TiSiC2 in R3m, +1.5% biaxial strain in the (0001) plane by GGA-PBE => V/N 12.1 Å³ per atom
face-centered cubic Pt, +1.2% biaxial strain parallel to (001) by GGA-PBEsol => in-plane ρ$_{0}$ × λ (⊥ c) 3.538 10⁻¹⁶ Ω m², out-of-plane (c-axis) ρλ product 3.432 10⁻¹⁶ Ω m², strain energy E$_{s}$ 3.439 meV per atom, mean in-plane stress σ$_{∥}$ (positive = tensile) 2.882 GPa
Mo$_{3}$Ge in Pm$\bar{3}$n, at the lattice parameters of V$_{3}$Ge by TPSS (remark: doubtful) => average DOS within approximately ±0.2 eV of the Fermi level 0.354 states/eV per atom
half-Heusler YNiBi in F$\bar{4}$3m by GGA-PBEsol (remark: without LO-TO splitting) => maximum zone-center phonon frequency (no LO-TO splitting) 185 cm-1
ZnCd$_{3}$O$_{4}$ in Pm$\bar{3}$m by rSCAN (remark: doubtful) => average DOS within approximately ±0.4 eV of the Fermi level 0.022 states/eV per atom
Mg2AgAuSb2 in P-4m2 by PET-OMAD-S (machine-learned potential) => isotropic shear modulus μ (Hill approximation) 18.26 GPa, modulus of elasticity (Hill average) 50.13 GPa, maximum phonon frequency at Γ (simulation cell) 210.9 cm-1, energy of mixing ΔE$_{mix}$ (reference states: MgAgSb and MgAuSb, both in space group F$\bar{4}$3m) 4.926 meV per atom, VRH Poisson's ratio 0.373, isotropic aggregate V$_{P}$ 3.504 km/s
KO$_{3}$Br in R3m, +1.2% biaxial strain parallel to (0001) by r²SCAN => CBM effective mass 0.67 m_e
layered lithium cobalt oxide by GGA-PBEsol => lattice constant a 2.815 Å, c 13.80 Å, mass density 5.148 g/cm3, nearest-neighbor distance averaged over all atoms 1.951 Å, mean Li–neighbor distance (6 nearest neighbors) 2.082 Å; vs experimental value: a = 2.819, c = 14.069 Å (α-NaFeO2 type), density 5.05 g/cm³ (layered rhombohedral)
B2 CuZn, under 4 GPa by r²SCAN => calculated band gap 0.00 eV; vs experimental value: CuZn (Pm-3m) at ambient pressure: band gap 0 eV (metallic, no gap)
CdAs$_{2}$ in I4$_{1}$22, -2.4% biaxial strain parallel to (001) by GGA-PBEsol => strain perpendicular to the (001) plane 2.179 %
hexagonal close-packed Ti by PET-MAD-S 1.6 (machine-learned potential) (remark: without LO-TO splitting) => maximum zone-center phonon frequency (no LO-TO splitting) 191 cm-1
InGaN$_{2}$ in P3m1, -1.2% biaxial strain parallel to (0001) by GGA-PBEsol => isotropic aggregate V$_{P}$ 6.242 km/s, v$_{t}$ (polycrystal) 3.269 km/s, Θ$_{D}$ (elastic) 461.4 K